ωB97M-V/SMD//B3LYP-D4 run on the aqueous cleavage of the Si-O bond of SiF3-OAl(OH)2(H2O) (a cluster model of a silicate of Al) by water (helped by H3PO4), 3 further explicit waters, etchant at 1 mol/L, associative path (remark: this method missed its lab check; the metal has fewer neighbors than in many solids, so may react far more easily than its film; the metal may hold too few waters; forms with a further bridge, which can be much lower, were left out) finished: gas-phase electronic contribution to the activation free energy at 25 °C = 239.3 kJ/mol, continuum solvation term of the activation Gibbs energy ΔG‡ at 25 °C = -203.1 kJ/mol, zero-point energy contribution to the Gibbs free energy of activation at 25 °C = 0.6 kJ/mol, thermal enthalpy contribution to ΔG‡ at 25 °C = -5.9 kJ/mol, −TΔS‡ at 25 °C = 14.4 kJ/mol
ωB97M-V/SMD//B3LYP-D4 run on cleavage of the Ta–O bond by aqueous H2PO4⁻ in the TaO(OH)2-OTaO(OH)2 cluster model of Ta2O5, 3 extra explicit H2O, [etchant] = 1 M, incoming ligand coordinates to the metal first (remark: this method missed its lab check; the metal has fewer neighbors than in many solids, so may react far more easily than its film; the metal may hold too few waters; ωB97M-V's barriers on metals are below measured ones; forms with a further bridge, which can be much lower, were left out) finished: gas-phase electronic contribution to the activation free energy at 25 °C = 85.5 kJ/mol, continuum solvation term of the activation Gibbs energy ΔG‡ at 25 °C = -23.7 kJ/mol, zero-point energy contribution to the Gibbs free energy of activation at 25 °C = -2.2 kJ/mol, thermal enthalpy contribution to ΔG‡ at 25 °C = -2.1 kJ/mol, −TΔS‡ at 25 °C = 2.5 kJ/mol
ωB97M-V/SMD//B3LYP-D4 run on aqueous oxidation of the Si-B bond of SiF3-BH3⁻ (a cluster model of boron-doped silicon) by peracetic acid, reactants plus 3 explicit H2O, etchant conc. 1 M, multistep oxidative route (remark: this method missed its lab check) finished: gas-phase electronic contribution to the activation free energy at 25 °C = 83.1 kJ/mol, continuum solvation term of the activation Gibbs energy ΔG‡ at 25 °C = -25.1 kJ/mol, zero-point energy contribution to the Gibbs free energy of activation at 25 °C = 2.9 kJ/mol, thermal enthalpy contribution to ΔG‡ at 25 °C = -2.4 kJ/mol, −TΔS‡ at 25 °C = 57.9 kJ/mol
ωB97M-V/SMD//B3LYP-D4 run on the aqueous cleavage of the Si-O bond of Si(CH3)(OH)2-OSiH3 (a cluster model of a low-k organosilicate) by F⁻, 6 further explicit waters, etchant at 1 mol/L, associative path (remark: this method missed its lab check) finished: gas-phase electronic contribution to the activation free energy at 25 °C = -70.5 kJ/mol, continuum solvation term of the activation Gibbs energy ΔG‡ at 25 °C = 56.7 kJ/mol, zero-point energy contribution to the Gibbs free energy of activation at 25 °C = 13.1 kJ/mol, thermal enthalpy contribution to ΔG‡ at 25 °C = -3.4 kJ/mol, −TΔS‡ at 25 °C = 61.3 kJ/mol
ωB97M-V/SMD//B3LYP-D4 run on aqueous-phase scission of the tantalum–oxygen bond in TaO(OH)2-OTaO(OH)2 (a molecular model for Ta2O5) by H3PO4, no extra explicit waters, [etchant] = 1 mol/L, route where the incoming group first coordinates the metal (remark: this method missed its lab check; the metal has fewer neighbors than in many solids, so may react far more easily than its film; the metal may hold too few waters; ωB97M-V's barriers on metals are below measured ones; forms with a further bridge, which can be much lower, were left out) finished: gas-phase electronic contribution to the activation free energy at 25 °C = 66.6 kJ/mol, continuum solvation term of the activation Gibbs energy ΔG‡ at 25 °C = -6.3 kJ/mol, zero-point energy contribution to the Gibbs free energy of activation at 25 °C = -0.2 kJ/mol, thermal enthalpy contribution to ΔG‡ at 25 °C = -4.7 kJ/mol, −TΔS‡ at 25 °C = 9.5 kJ/mol
ωB97M-V/SMD//B3LYP-D4 run on aqueous cleavage of the Si-O bond of Si(CH3)(OH)2-OH (a cluster model of a low-k organosilicate) by OH⁻, 3 added explicit waters, c(etchant) = 1 mol/L, along the associative path (remark: this method missed its lab check) finished: gas-phase electronic contribution to the activation free energy at 25 °C = -97.8 kJ/mol, continuum solvation term of the activation Gibbs energy ΔG‡ at 25 °C = 71.7 kJ/mol, zero-point energy contribution to the Gibbs free energy of activation at 25 °C = 17.2 kJ/mol, thermal enthalpy contribution to ΔG‡ at 25 °C = -4.8 kJ/mol, −TΔS‡ at 25 °C = 62.4 kJ/mol
ωB97M-V/SMD//B3LYP-D4 run on aqueous cleavage of the Si-O bond of Si(OH)3-OPO(OH)2 (a cluster model of phosphosilicate glass) by HF2⁻ with NH4⁺, explicit solvation by 3 extra waters, 1 molar etchant in preassociated form, associative channel (remark: this method missed its lab check) finished: gas-phase electronic contribution to the activation free energy at 25 °C = -6.0 kJ/mol, continuum solvation term of the activation Gibbs energy ΔG‡ at 25 °C = 33.9 kJ/mol, zero-point energy contribution to the Gibbs free energy of activation at 25 °C = 2.4 kJ/mol, thermal enthalpy contribution to ΔG‡ at 25 °C = -3.0 kJ/mol, −TΔS‡ at 25 °C = 6.2 kJ/mol
ωB97M-V/SMD//B3LYP-D4 run on Si–F bond cleavage in Si(OH)3-F via acid hydrolysis with H3O⁺ in water, 4 added explicit waters, c(etchant) = 1 mol/L, along the associative path (remark: this method missed its lab check; probably too high, as the hydronium must stay beside the bond) finished: gas-phase electronic contribution to the activation free energy at 25 °C = 38.1 kJ/mol, continuum solvation term of the activation Gibbs energy ΔG‡ at 25 °C = -14.4 kJ/mol, zero-point energy contribution to the Gibbs free energy of activation at 25 °C = 9.0 kJ/mol, thermal enthalpy contribution to ΔG‡ at 25 °C = -6.3 kJ/mol, −TΔS‡ at 25 °C = 63.7 kJ/mol
ωB97M-V/SMD//B3LYP-D4 run on the aqueous cleavage of the Si-Si bond of SiH2F-SiH3 (a cluster model of silicon) by water (helped by H3PO4), 3 further explicit waters, etchant at 1 mol/L, associative path (remark: this method missed its lab check; the vibrations don't confirm a saddle) finished: gas-phase electronic contribution to the activation free energy at 25 °C = 29.2 kJ/mol, continuum solvation term of the activation Gibbs energy ΔG‡ at 25 °C = 24.7 kJ/mol, zero-point energy contribution to the Gibbs free energy of activation at 25 °C = -1.6 kJ/mol, thermal enthalpy contribution to ΔG‡ at 25 °C = -0.4 kJ/mol, −TΔS‡ at 25 °C = 51.7 kJ/mol
ωB97M-V/SMD//B3LYP-D4 run on Ge–Si bond oxidation reaction between Ge(SiH3)2(OH)-SiH3 (cluster representation of SiGe) and the aqueous H2O2/NH3 system, 1 mol dm⁻³ preassociated etchant, 3 further water molecules treated explicitly, oxidation in more than one elementary step (remark: this method missed its lab check; ωB97M-V's barriers for Ge and SiGe are far above those from measured etch rates) finished: gas-phase electronic contribution to the activation free energy at 25 °C = -19.7 kJ/mol, continuum solvation term of the activation Gibbs energy ΔG‡ at 25 °C = 5.3 kJ/mol, zero-point energy contribution to the Gibbs free energy of activation at 25 °C = 10.1 kJ/mol, thermal enthalpy contribution to ΔG‡ at 25 °C = -2.1 kJ/mol, −TΔS‡ at 25 °C = 62.1 kJ/mol
ωB97M-V/SMD//B3LYP-D4 run on aqueous cleavage of the Ge-O bond in Ge(GeH3)(OH)2-OGeH3 (cluster model of germanium's native oxide) by HCl, explicit solvation by 3 extra waters, 1 molar etchant in preassociated form, associative channel (remark: this method missed its lab check) finished: gas-phase electronic contribution to the activation free energy at 25 °C = -83.0 kJ/mol, continuum solvation term of the activation Gibbs energy ΔG‡ at 25 °C = 46.6 kJ/mol, zero-point energy contribution to the Gibbs free energy of activation at 25 °C = 0.6 kJ/mol, thermal enthalpy contribution to ΔG‡ at 25 °C = 1.3 kJ/mol, −TΔS‡ at 25 °C = 52.0 kJ/mol
ωB97M-V/SMD//B3LYP-D4 run on the aqueous cleavage of the Si-O bond of Si(OH)3-OSi(CH3)3 (a cluster model of a silylated oxide or low-k film) by water, 3 further explicit waters, in pure water, associative path (remark: this method missed its lab check) finished: gas-phase electronic contribution to the activation free energy at 25 °C = 17.2 kJ/mol, continuum solvation term of the activation Gibbs energy ΔG‡ at 25 °C = 11.2 kJ/mol, zero-point energy contribution to the Gibbs free energy of activation at 25 °C = 16.8 kJ/mol, thermal enthalpy contribution to ΔG‡ at 25 °C = -6.8 kJ/mol, −TΔS‡ at 25 °C = 60.5 kJ/mol
ωB97M-V/SMD//B3LYP-D4 run on the aqueous cleavage of the Sn-O bond of Sn(CH3)(OH)2-OSn(OH)2CH3 (a cluster model of a tin-oxo resist) by acetic acid, 3 further explicit waters, etchant at 1 mol/L, a path on which the metal first binds the new group (remark: this method missed its lab check; rough, as its top isn't a saddle; the metal has fewer neighbors than in many solids, so may react far more easily than its film; the metal may hold too few waters; ωB97M-V's barriers on metals are below measured ones; forms with a further bridge, which can be much lower, were left out) finished: gas-phase electronic contribution to the activation free energy at 25 °C = 11.4 kJ/mol, continuum solvation term of the activation Gibbs energy ΔG‡ at 25 °C = 24.6 kJ/mol, zero-point energy contribution to the Gibbs free energy of activation at 25 °C = -0.7 kJ/mol, thermal enthalpy contribution to ΔG‡ at 25 °C = 0.4 kJ/mol, −TΔS‡ at 25 °C = -1.7 kJ/mol
ωB97M-V/SMD//B3LYP-D4 run on the aqueous cleavage of the Ge-Si bond of GeH(SiH3)(OH)-SiH3 (a cluster model of SiGe) by F⁻ with NH4⁺, 3 further explicit waters, etchant at 1 mol/L, its parts already together, direct path with no adduct (remark: this method missed its lab check; rough, as its top isn't a saddle; ωB97M-V's barriers for Ge and SiGe are far above those from measured etch rates) finished: gas-phase electronic contribution to the activation free energy at 25 °C = 90.9 kJ/mol, continuum solvation term of the activation Gibbs energy ΔG‡ at 25 °C = -9.6 kJ/mol, zero-point energy contribution to the Gibbs free energy of activation at 25 °C = 1.4 kJ/mol, thermal enthalpy contribution to ΔG‡ at 25 °C = 0.4 kJ/mol, −TΔS‡ at 25 °C = 52.1 kJ/mol
ωB97M-V/SMD//B3LYP-D4 run on aqueous cleavage of the Si-N bond of SiCl(OH)2-NHSiH3 (a cluster model of nitride with leftover Cl) by F⁻ with NH4⁺, explicit solvation by 3 extra waters, 1 molar etchant in preassociated form, associative channel (remark: this method missed its lab check; ωB97M-V's Si-N barriers are far below those from measured etch rates) finished: gas-phase electronic contribution to the activation free energy at 25 °C = 52.5 kJ/mol, continuum solvation term of the activation Gibbs energy ΔG‡ at 25 °C = 14.0 kJ/mol, zero-point energy contribution to the Gibbs free energy of activation at 25 °C = -8.3 kJ/mol, thermal enthalpy contribution to ΔG‡ at 25 °C = -5.4 kJ/mol, −TΔS‡ at 25 °C = 13.3 kJ/mol
ωB97M-V/SMD//B3LYP-D4 run on the aqueous cleavage of the Si-H bond of SiH2(OH)-H by F⁻, 3 further explicit waters, etchant at 1 mol/L, associative path (remark: this method missed its lab check) finished: gas-phase electronic contribution to the activation free energy at 25 °C = 1.4 kJ/mol, continuum solvation term of the activation Gibbs energy ΔG‡ at 25 °C = 36.2 kJ/mol, zero-point energy contribution to the Gibbs free energy of activation at 25 °C = -1.8 kJ/mol, thermal enthalpy contribution to ΔG‡ at 25 °C = -2.9 kJ/mol, −TΔS‡ at 25 °C = 52.6 kJ/mol
ωB97M-V/SMD//B3LYP-D4 run on the aqueous cleavage of the Si-O bond of Si(OSiH3)F2-OSiH3 (a cluster model of SiO2) by HF2⁻, 2 further explicit waters, etchant at 1 mol/L, associative path (remark: this method missed its lab check) finished: gas-phase electronic contribution to the activation free energy at 25 °C = -37.5 kJ/mol, continuum solvation term of the activation Gibbs energy ΔG‡ at 25 °C = -8.1 kJ/mol, zero-point energy contribution to the Gibbs free energy of activation at 25 °C = 9.6 kJ/mol, thermal enthalpy contribution to ΔG‡ at 25 °C = -4.3 kJ/mol, −TΔS‡ at 25 °C = 65.8 kJ/mol